DFT results

When a substrate-free Hf0.5Zr0.5O2 film 6 cation layers thick, cut parallel to the (100) plane of the antipolar Pbca crystal (Miller indices referred to a 10.0 × 5.2 × 5.1 Å cell, alternating Hf and Zr planes, 1 O each replaced by 2 F per surface per 27 Å² cell) is calculated with r2SCAN+rVV10 (remark: not checked against measurements), the bond length averaged over cation layer 1 as counted from each of the two surfaces is 2.082 angstrom, the bond length averaged over cation layer 2 as counted from each of the two surfaces is 2.139 angstrom and the bond length averaged over cation layer 3 as counted from each of the two surfaces is 2.142 angstrom.
We ran HSE06 on V_O defect in amorphous Ga-Zn oxide, Ga/Zn = 5/1 (Δμ = 0 relative to ½O2, E_F = CBM, sample 6 with 174 atoms) (remark: a learned potential made the glass; not checked against measurements) and found that its E_form (q = +2, most stable site) is 3.51 eV and its E_form (q = 0, most stable site) is 2.76 eV.
We ran r²SCAN on Cl at the Σ11 (113)[1-10] symmetric tilt grain boundary in fcc Ir (one solute atom per 0.86 nm²) (remark: only its sign was checked against measurements) and found that its solute-induced change in the work of separation per solute atom in the Rice-Wang model, solute staying where cleavage leaves it (negative = embrittling) is -5.25 eV and its segregation-induced change in ideal work of fracture per unit area, solute staying at its as-cleaved site is -0.98 J/m2.
We ran LAK on r2SCAN geometries on a Zn atom (neighbours O at 1.95, 1.98, 2.01 and 2.06 Å; H at 1.81 Å; nearest metal Ga at 2.89 Å; 1.81 Å from the defect) at interstitial H (charge 0; as H on metal; nearest metals Zn at 1.8 Å, Zn at 2.3 Å, Zn at 2.4 Å, Ga at 2.7 Å and Ga at 2.8 Å) in amorphous gallium zinc oxide with an atomic Ga:Zn ratio of 1:2 (remark: a learned potential made the glass; the structure isn't a minimum in HSE06; the isotropic part lacks core polarization; this form is never the stable one in HSE06) and found that its ⁶⁷Zn Fermi contact coupling constant is -29.3 MHz, its ⁶⁷Zn hyperfine coupling A_xx (smallest-magnitude principal value) is -16.2 MHz, its ⁶⁷Zn HFC tensor principal value of intermediate magnitude is -31.3 MHz and its zinc-67 principal hyperfine parameter A of largest magnitude is -40.5 MHz.
When N in-diffusion at Al/Ni-terminated NiAl(110) (1.4 N nm⁻², initial state: lowest-energy site ≤ 2.15 Å deep, final state: lowest-energy site 2.15–4.3 Å deep) is calculated with rev-vdW-DF2 (remark: not checked against measurements), the overall barrier height excluding zero-point energy is 0.99 eV, the zero-point energy correction to the barrier is -0.01 eV and the ν_0(300 °C) is 5.7e+12 s⁻¹.
When H2O adsorbed on an α-cristobalite SiO2(101) slab carrying 4.9 Cl per nm² (molecular adsorption, coverage 0.61 nm⁻²) is calculated with rev-vdW-DF2//r2SCAN+rVV10 (remark: not checked against measurements), the binding energy to the surface (negative if bound) is -0.20 eV.
We ran harmonic transition-state theory on RPBE//rev-vdW-DF2 on SiHCH3(ads) → CH3(ads) + SiH(ads) on TaSi2(10-12) with Si termination and found that its common logarithm of the rate constant of the back reaction in s⁻¹ per site, at 300 °C and unit coverages is 3.2.
When CH3NC(CH2)NCH3 adsorbate on CoSi2(111), Si-terminated is calculated with RPBE//rev-vdW-DF2 (remark: the same calculation in rev-vdW-DF2 missed its lab check), the ΔE_f (vs. CH4(g), NH3(g), H2(g)) is 5.78 eV.
When CH2CHCH2 adsorbed on the Cu(111) surface is calculated with r2SCAN+rVV10//rev-vdW-DF2 (remark: the same calculation in rev-vdW-DF2 missed its lab check), the formation energy referenced to gas-phase CH4 and H2 is 3.03 eV.
We ran HSE06 on a vacancy of Si next to interstitial O in 4H-SiC (P63mc) (4H polytype, charge +1, spin 1/2, on the hexagonal site of Si, about Cs symmetry, nucleus: C with 4 Si at 1.88 to 1.89 Å, 2.89 Å from the atom with the most spin) (remark: a lower, rearranged state exists) and found that its ¹³C Fermi contact term a is 15.7 MHz, its anisotropic ¹³C HFC A_aniso (A∥ = A_iso + 2A_aniso) is 4.31 MHz, its atomic spin population (Voronoi partitioning) is 0.039 electrons, its atomic s spin population ρ_s (PAW sphere) is 0.003 electrons and its p-orbital spin population in the atom's PAW sphere is 0.022 electrons.
When Mo(cyclo[CCHCHCHCHCH]) adsorbed on Mo/Si-terminated tetragonal MoSi2(110) is calculated with optB88-vdW//rev-vdW-DF2 (remark: the same calculation in rev-vdW-DF2 missed its lab check), the formation energy relative to Mo(s), CH4(g) and H2(g) is 6.46 eV.
When perovskite BaSnO3 ((001) film at +2% biaxial strain, space group Fmmm, pseudocubic axes a ≤ b) is calculated with PBEsol (remark: the same calculation in PBEsol on the r2SCAN+rVV10 structure missed its lab check; its symmetry isn't settled; the gap is narrow, which makes responses unsure), the optical dielectric constant along the a axis is 5.24, the high-frequency dielectric constant along b is 5.27 and the optical-frequency dielectric constant for E ∥ c is 5.18.
We ran vdW-DF2 on iPrOH adsorbed on bare cubic TaN(100), distorted (molecular adsorption, coverage 0.65 nm⁻²) (remark: the thin slab distorts; the surface is metastable, as it has a lower form) and found that its shortest O-Ta bond length between adsorbate and surface is 2.27 angstrom.
We ran PBEsol on r2SCAN+rVV10 geometries on a Pca2_1 HfO2(111) ferroelectric capacitor with Si-terminated NiSi2(111) electrodes under short-circuit boundary conditions (monodomain ferroelectric 6 cation layers thick, NiSi2 (CaF2 structure) constrained to its in-plane lattice, abrupt interfaces, polarization with respect to Fm-3m fluorite) (remark: not checked against measurements; the electrode is strained by up to 6.5%) and found that its electric field in the film perpendicular to the interfaces (positive in the polarisation direction) is 2.8 MV/cm.
We ran PBEsol ΔSCF on r2SCAN+rVV10 geometries on a surface Ru atom (bonded to 2 H and 9 Ru, and to C of the adsorbate; 0.1 Å above the adsorbate-free surface's top heavy atom; one of 2 alike) beside reacted CF (turned into CHF (with H from the slab, on Ru)) on H/Ru(0001) (1 ML, fcc hollow) (adsorption density 0.99 nm⁻²) (remark: its lab check passed, but had no case like this; other products may be lower) and found that its binding energy E_b of the ruthenium 3d5/2 level with respect to the Fermi energy after calibration to one experimental line is 279.85 eV and its Ru 3d5/2 relative binding energy (substrate line set to zero) is -0.14 eV.
We ran rev-vdW-DF2 on Al(N(CH3)2)Cl adsorbed on Al-terminated γ-TiAl(110) and found that its net Bader charge of the adsorbate is -0.67 e, its adsorption-induced work function change at a coverage of one adsorbate per 1.37 nm² is -0.05 eV and its highest harmonic wavenumber of the adsorbate is 2987 cm-1.
We ran transition-state theory on PBE0-D3(BJ) on the gas-phase reaction InMe2(nBu) → InHMe2 + C4H8 (C4H8: 1-butene) (remark: not checked against measurements) and found that its common logarithm of the unimolecular rate coefficient in the high-pressure limit (s⁻¹), 200 °C is -3.1, its common logarithm of the unimolecular rate coefficient in the high-pressure limit (s⁻¹), 300 °C is -0.4 and its common logarithm of the unimolecular rate coefficient in the high-pressure limit (s⁻¹), 400 °C is 1.6.
When Y3WB7 (Cmcm) (r2SCAN structure, axes a < c < b) is calculated with r2SCAN + spin-orbit coupling + Boltzmann transport with a constant mean free path (remark: not checked against measurements), the Δρ_⊥/ρ_0 (orbital, averaged over three axes, Bλ = 100 T·nm) is 6.4 %, the Δρ_⊥/ρ_0 (orbital, averaged over three axes, Bλ = 1000 T·nm) is 180 %, the ordinary (orbital) longitudinal magnetoresistance averaged over three axes at a field–mean-free-path product of 100 T nm is 3.0 % and the ordinary (orbital) longitudinal magnetoresistance averaged over three axes at a field–mean-free-path product of 1000 T nm is 38 %.
When an O atom (bonded to 1 In and 2 Ga; 2.54 Å from the defect) at an O vacancy holding one H (charge +1; as H on metal; the missing O was bonded to 1 In and 2 Ga; nearest metals Ga at 1.7 Å, In at 2.2 Å, Ga at 2.8 Å, In at 3.4 Å and Ga at 3.6 Å) in amorphous indium gallium oxide with an atomic In:Ga ratio of 1:1 is calculated with r²SCAN (remark: not checked against measurements; a learned potential made the glass; includes a lasting rearrangement of the glass; without the cell's charged background, about 0.2 eV higher per unit of positive charge; with the core hole its sign may differ), the initial-state chemical shift of the O 1s binding energy from its mean in the defect-free film is 0.49 eV and the initial-state O 1s core-level shift (CLS) from the same atom's binding energy in the pristine structure is 0.04 eV.
We ran ωB97M-V//ωB97X-D3(BJ) on the gas-phase dissociation SiI(NMe2)⁺ → SiI⁺ + NMe2 (remark: not checked against measurements) and found that its fragmentation energy at 0 K is 2.75 eV.
We ran r2SCAN ΔSCF on r2SCAN+rVV10 geometries on a surface Zn atom (bonded to 4 O; 1.2 Å below the adsorbate-free surface's top heavy atom; one of 3 alike) beside the adsorbed product of the step O-H* + InMe3 → O-InMe2* + CH4 on hydroxylated wurtzite ZnO(0001) (5.6 bridging OH/nm²) (adsorption density 0.92 nm⁻²) (remark: its lab check passed, but had no case like this; the slab has an unscreened polarization field; the slab's own field lowers the top's lines by roughly 0.2 eV against the substrate's; its calibration, in a metal, may not carry over; the product may have lower forms) and found that its Zn 2p3/2 XPS binding energy referred to the vacuum level of the surface before adsorption and calibrated to a single measured peak is 1024.66 eV.
We ran r2SCAN-D4//PBE0-D3(BJ) on the gas-phase reaction Ru(iPr-amd)2(CO)2 → Ru(iPr-amd)2(CO) + CO (iPr-amd: N,N'-diisopropylacetamidinato) (remark: this method missed its lab check) and found that its bond strength as the dissociation enthalpy at T = 298 K is 220.3 kJ mol⁻¹.
When the Sn + Pt system (two neutral atoms in free space) (lowest-lying state found, unrestricted orbitals) is calculated with scalar-relativistic r2SCAN, the S² expectation value at an internuclear distance of 0.4 Å is 0.00, the S² expectation value at an internuclear distance of 0.45 Å is 0.00, the S² expectation value at an internuclear distance of 0.5 Å is 2.01, the S² expectation value at an internuclear distance of 0.6 Å is 1.00, the S² expectation value at an internuclear distance of 0.7 Å is 2.01 and the S² expectation value at an internuclear distance of 0.8 Å is 2.01.
We ran r2SCAN+rVV10 on SiMe3(NMe2) adsorbed on Mo(110), with half a layer of O in threefold hollows (2×1) (molecular adsorption, coverage 0.89 nm⁻²) (remark: not checked against measurements) and found that its binding energy to the surface (negative if bound) is -0.92 eV.